Computed values

Q: What does r²SCAN give for MnTiF6 (P-1)?
A: The magnetic moment per atom is 0.00 μB/atom.

Task: estimate the vdW-DF-cx result for K4TeSe (P4/mmm, no. 123).
Answer: cell volume per atom 41.2 A^3/atom

Task: estimate the PET-MAD-S 1.6 (machine-learned potential) result for Ge2SnS2Te (P3m1) (remark: without LO-TO splitting).
Answer: highest phonon wavenumber at q = 0 (without LO–TO splitting) 263 cm-1

Task: estimate the HSE result for Sr5Se4Te (Immm, no. 71) (constrained to the Ba5Se4Te lattice) (remark: without LO-TO splitting).
Answer: highest phonon wavenumber at q = 0 (without LO–TO splitting) 150 cm-1

Q: What does r²SCAN give for Rb2Zn2OSe2 (C2/m, no. 12) (uniaxially strained by +1% along [100])?
A: The ε_s is 9.5.

Q: What does DFT-LDA give for InAl2NAs2 (Imm2) (-2.25% biaxial strain in the (100) plane)?
A: The E(ε) − E(0) is 11.54 meV/atom and the mean biaxial stress (tension positive) is -4.237 GPa.

Task: estimate the r²SCAN+rVV10 result for Hg6ZnS2Se5 (R3m, no. 160) (+1.12% shear deformation between [0001] and [1-100]).
Answer: E(ε) − E(0) 0.125 meV/atom and shear stress σ_s 0.133 GPa

Q: What does HSE give for Ag3Cl2At (Imm2, no. 44)?
A: The computed minimum direct band gap is 1.989 eV.

Q: What does GGA-PBEsol give for Hf3Ta2NbC6 (P-3m1, no. 164) (constrained to the Ti3Ta2NbC6 lattice)?
A: The computed E_g is 0.00 eV.

Q: What does HSE give for CuPb2As3 (Cc) (-1.5% biaxial strain in the (010) plane)?
A: The cell volume per atom is 26.9 A^3/atom.

Q: What does r²SCAN give for KSnS3 (P-1, no. 2) (-4.5% equibiaxial strain in (001))?
A: The cell volume per atom is 26.7 A^3/atom.

Task: estimate the HSE result for ZrIr2Zn (P4/mmm, no. 123) (+1.5% equibiaxial strain in (110)).
Answer: computed E_g 0.00 eV

Q: What does GGA-PBEsol give for B2PN (I-42d)?
A: The bulk modulus K is 243 GPa.

Task: estimate the PET-OMat-S (machine-learned potential) result for NiZnAl (Imma, no. 74).
Answer: formation energy from the elements -0.33 eV atom⁻¹

Task: estimate the HSE result for LiCa2Mg3Au6 (Cmmm).
Answer: cell volume per atom 19.8 A^3/atom

Q: What does GGA-PBEsol give for lithium borocarbide (P-6m2, no. 187)?
A: The lowest zone-centre optic mode frequency (negative when imaginary) is 348.5 cm-1.

Task: estimate the r²SCAN result for MgZn3Te4 (P-43m).
Answer: a 6.204 Å, D_calc 5.082 g cm⁻³, mean distance to the closest neighbouring atom 2.675 Å, shortest Mg–neighbor distance in the first coordination shell 2.762 Å and first-shell Mg bond distance (max.) 2.762 Å

Task: estimate the PET-OMat-S (machine-learned potential) result for PbSn4Te5 (R-3m).
Answer: formation energy from the elements -0.32 eV atom⁻¹

Task: estimate the CAM-B3LYP result for MgZn2S3 (P3m1, no. 156) (constrained to the MgCd2S3 lattice).
Answer: computed E_g 5.35 eV

Task: estimate the GGA-PBEsol result for Cs2MgBrClI2 (Immm).
Answer: formation energy from the elements -1.74 eV atom⁻¹

Q: What does GGA-PBEsol give for Pb3SnTi2O9 (P4mm, no. 99) (remark: doubtful: it relaxed to a cell whose proportions differ from the given one's by over 8%)?
A: The mean clamped-ion dielectric constant is 6.797, the static refractive index n(0) averaged over directions is 2.607 and the optical birefringence (extraordinary minus ordinary) is -0.105.

Q: What does HSE give for BaGa4Al3 (P4/mmm, no. 123)?
A: The formation energy from the elements is -0.24 eV atom⁻¹.

Q: What does DFT-LDA give for Al2SeS (P2/m, no. 10)?
A: The computed minimum direct band gap is 1.560 eV.

Q: What does optB88-vdW give for HfTiPd (P4/nmm)?
A: The near-Fermi-level density of states (DOS, window half-width ≈ 0.2 eV) is 0.728 states/eV per atom.